N12 run on monoclinic AlGa5P4As2 in Pm finished: calculated widest gap near the Fermi level = 1.491 eV, calculated gap between filled and empty levels = 1.491 eV
DFT-r2SCAN run on cubic manganese rhodium cobalt silicide (MnRhCoSi) in F-43m, Ni replacing Co, on 1 of 8 sublattice sites finished: density of states within about 0.4 eV of the Fermi level = 0.240 states/eV per atom, spin polarisation near the Fermi level = 79.30 %, net spin moment of the cell = 41 μB, largest spin moment on one atom = 3.601 μB
DFT-PBEsol run on trigonal Mo2Al intermetallic in P-3m1 finished: energy of formation = -0.15 eV/atom
DFT-HSE06 run on Ru4NiAl5 in P4/mmm, (110) surface, 8.4 Å film finished: calculated band gap = 0.00 eV